## monoclinic zirconia (P21/c, monoclinic), (010)-oriented surface, thickness t = 10.4 Å
HSE06 results
remark: doubtful: the cell's symmetry or starting geometry may have kept it from a lower structure
ionization potential (IP): 4.5 eV

## magnesium phosphide (P-3m1, trigonal), (11-20)-oriented surface, thickness t = 6.2 Å
HSEsol results
ionization potential (IP): 5.0 eV

## corundum-type gallium oxide, (0001)-oriented surface, thickness t = 9.0 Å
PBEsol results
ionization potential (IP): 6.9 eV

## HfSnSeS3, sheet
r²SCAN+D3(BJ) results
ionization potential (IP): 6.5 eV

## Bi2Sb2Se3Te3 (C2/m, monoclinic), (010)-oriented surface, thickness t = 8.4 Å
PBEsol results
ionization potential (IP): 4.8 eV

## InGaSe2 (Cm, monoclinic), nanosheet, 3-layer-thick film
PBEsol+D3 results
ionization potential (IP): 5.2 eV

## 4H-silicon carbide, (10-10)-oriented surface, H-passivated thin film, t = 8.0 Å
HSE06 results
ionization potential (IP): 5.7 eV

## CsI3 (Pnma), (001) surface, 10.1 Å film
HSE06@PBE results
ionization potential (IP): 6.5 eV

## Sr2TiSnO6 (I4/m, tetragonal), (100)-oriented surface, thickness t = 5.6 Å
PBEsol results
ionization potential (IP): 5.1 eV

## w-boron nitride, (11-20)-oriented surface, thickness t = 5.1 Å
revPBE results
ionization potential (IP): 6.4 eV

## Li3LaCSe (P3m1, trigonal), (11-20)-oriented surface, thickness t = 10.1 Å
HSE06@PBE results
ionization potential (IP): 3.2 eV

## CdI2-type platinum dioxide, nanosheet, 2-layer-thick film
LDA results
ionization potential (IP): 7.4 eV

## Ba2CaB2O6 (C2/m, monoclinic), (100)-oriented surface, thickness t = 4.2 Å
PBEsol results
ionization potential (IP): 3.6 eV

## gallium(III) sulfide (R-3c, rhombohedral), (11-20)-oriented surface, thickness t = 6.2 Å
r²SCAN+D3(BJ) results
ionization potential (IP): 6.5 eV

## In3P2Sb (I-4m2), (100) surface, 8.8 Å film
r²SCAN+D3(BJ) results
ionization potential (IP): 4.9 eV

## Na3ScCl6 (P21/c, monoclinic), (010)-oriented surface, thickness t = 3.6 Å
PBE results
ionization potential (IP): 6.7 eV

## MnBiSbTe4, nanosheet
PBEsol results
ionization potential (IP): 4.5 eV

## SnGeO4 (Cmmm, orthorhombic), (010)-oriented surface, thickness t = 13.3 Å
HSE06@PBE results
ionization potential (IP): 8.8 eV

## In2PAs (I-42d, tetragonal), (110)-oriented surface, thickness t = 4.2 Å
PBEsol results
ionization potential (IP): 5.2 eV

## InAlN2 (P3m1), (11-20) surface, 5.0 Å film
PBE results
ionization potential (IP): 5.1 eV

## tin disulfide, V(Sn) (q = 0) center in a sheet, 36-atom simulation cell
HSE06@PBE results
ionization potential (IP): 6.7 eV

## SnSb2Te4 (R-3m, rhombohedral), nanosheet, 1-layer slab
rev-vdW-DF2 results
ionization potential (IP): 5.1 eV

## NaBiS2 (Fdd2), (100) surface, 9.9 Å film
PBE+D3(BJ) results
remark: doubtful
ionization potential (IP): 4.8 eV

## GaAlPAs (P3m1, trigonal), (11-20)-oriented surface, thickness t = 5.9 Å
r²SCAN results
ionization potential (IP): 5.7 eV